{"formula": "an extra Co atom in hydrogenated amorphous silicon carbonitride (SiCN:H) with 39% H", "case": "charge +3, Fermi level at mid-gap, mean over cells' lowest sites", "xc": "HSE06 on r2SCAN geometries", "remark": "not checked against measurements; the glass is a bond-switching model; charge or spin leaves the guest in some cells; an electronic state is unsure; the glass settled further in some cells", "solution energy referenced to the isolated Co atom [eV]": 3.18}
{"formula": "WN", "sg": "Pm-3m, cubic", "case": "cobalt atom occupying a tungsten lattice site (Co_W)", "xc": "RPBE on r2SCAN geometries", "remark": "not checked against measurements", "solution energy of Co relative to bulk Co and bulk W [eV]": 1.99}
{"formula": "added Ge atom in a-SiN:H (H content 20 at.%)", "case": "charge state +1, EF at midgap, averaged over the lowest-energy site of each cell", "xc": "r²SCAN", "remark": "not checked against measurements; the glass is a bond-switching model; the guest binds to a flaw of the glass in some cells", "heat of solution relative to bulk Ge [eV]": 2.71, "solution energy referenced to the isolated Ge atom [eV]": -1.16}
{"formula": "an extra Co atom in amorphous HfSiO4", "case": "charge +1, Fermi level at mid-gap, mean over cells' lowest sites", "xc": "HSE06 on r2SCAN geometries", "remark": "not checked against measurements; a learned potential made the glass", "solution energy referenced to the isolated Co atom [eV]": -3.06}
{"formula": "an extra Na atom in amorphous Zn2SiO4", "case": "charge +1, Fermi level at mid-gap, mean over cells' lowest sites", "xc": "PBEsol on r2SCAN geometries", "remark": "not checked against measurements; a learned potential made the glass; the glass settled further in some cells", "heat of solution relative to bulk Na [eV]": -2.90, "solution energy referenced to the isolated Na atom [eV]": -4.06}
{"formula": "Ti5Si3", "sg": "P6_3/mcm, hexagonal", "case": "oxygen interstitial (O_i), energetically favored site, oxygen surrounded by 6 Ti, supplied by H2O decomposition giving off H2", "xc": "RPBE on rescaled r2SCAN geometries", "remark": "not checked against measurements", "solution energy E_sol excluding zero-point energy [eV]": -2.47, "zero-point-corrected dissolution energy (zero-point term from r²SCAN) [eV]": -2.70}
{"formula": "TaC", "sg": "Fm-3m, cubic", "case": "tungsten atom occupying a tantalum lattice site (W_Ta)", "xc": "optB86b-vdW on r2SCAN geometries", "remark": "not checked against measurements", "solution energy of W relative to bulk W and bulk Ta [eV]": 1.76}
{"formula": "single interstitial Cu atom in a-LaAlO3", "case": "charge state -1, EF at midgap, averaged over the lowest-energy site of each cell", "xc": "r2SCAN+rVV10 on r2SCAN geometries", "remark": "not checked against measurements; a learned potential made the glass", "heat of solution relative to bulk Cu [eV]": 3.23, "solution energy referenced to the isolated Cu atom [eV]": -0.90}
{"formula": "an extra Ru atom in amorphous SiOₓ with x = 1.5", "case": "charge -1, Fermi level at mid-gap, mean over cells' lowest sites", "xc": "DD-PBE0 on r2SCAN geometries", "remark": "not checked against measurements; the glass is a bond-switching model", "solution energy referenced to the isolated Ru atom [eV]": -2.31}
{"formula": "added Cs atom in organosilicate glass (SiCOH), methyl-to-silicon ratio 2:3", "case": "charge state +1, EF at midgap, averaged over the lowest-energy site of each cell", "xc": "HSE06 on r2SCAN geometries", "remark": "not checked against measurements; the glass is a bond-switching model", "solution energy referenced to the isolated Cs atom [eV]": -2.81}
{"formula": "amorphous Si40O70 (SiOₓ, x = 1.75)", "case": "one Ar atom, site of lowest insertion energy in one supercell, nearest atom of the unperturbed glass 3.44 Å from its center, tightest contact Ar–O 3.44 Å", "xc": "PBE0-D3(BJ) on r2SCAN+rVV10 geometries", "remark": "not checked against measurements; the glass is a bond-switching model", "binding energy of the dissolved species in the host (free gas as zero, negative if bound) [eV]": -0.26}
{"formula": "FSG (SiOF) with 7 at.% F (modeled as Si36F8O68)", "case": "one triplet O2 molecule, site of lowest insertion energy in one supercell, nearest atom of the unperturbed glass 3.02 Å from its center, tightest contact O–F 2.91 Å", "xc": "PBE0-D3(BJ) on r2SCAN+rVV10 geometries", "remark": "not checked against measurements; the glass is a bond-switching model; the search can miss sites where the gas takes an electron or reacts", "binding energy of the dissolved species in the host (free gas as zero, negative if bound) [eV]": -0.23}
{"formula": "Rh", "sg": "Fm-3m, cubic", "case": "nitrogen interstitial (N_i), energetically preferred site, N with 6 neighboring Rh, referenced to N2 gas", "xc": "r²SCAN", "remark": "this method missed its lab check on heats of solution", "solution energy E_sol excluding zero-point energy [eV]": 1.74, "ZPE-corrected solution energy [eV]": 1.75}
{"formula": "Ti2N", "sg": "P4_2/mnm, tetragonal", "case": "platinum atom occupying a nitrogen lattice site (Pt_N), rich limits from the elemental reference phases or the onset of spontaneous vacancy formation, neglecting secondary compound phases", "xc": "optB86b-vdW on r2SCAN geometries", "remark": "not checked against measurements", "defect formation energy of dissolved Pt, Ti-rich chemical potentials, bulk Pt reference [eV]": 2.31, "defect formation energy of dissolved Pt, N-rich chemical potentials, bulk Pt reference [eV]": 6.66}
{"formula": "TiSi2", "sg": "Fddd, orthorhombic", "case": "iron atom occupying a titanium lattice site (Fe_Ti), rich limits from the elemental reference phases or the onset of spontaneous vacancy formation, neglecting secondary compound phases", "xc": "RPBE on r2SCAN geometries", "remark": "not checked against measurements", "defect formation energy of dissolved Fe, Ti-rich chemical potentials, bulk Fe reference [eV]": 1.48, "defect formation energy of dissolved Fe, Si-rich chemical potentials, bulk Fe reference [eV]": -0.07}
{"formula": "phosphosilicate glass with one P to eight Si (modelled as Si32P4O74)", "case": "one H2 molecule, at one cell's lowest site, centred 3.06 Å from the nearest atom of the undisturbed glass, closest contact H to O 2.70 Å", "xc": "rev-vdW-DF2 on r2SCAN+rVV10 geometries", "remark": "not checked against measurements; the glass is a bond-switching model", "binding energy of the dissolved species in the host (free gas as zero, negative if bound) [eV]": -0.14}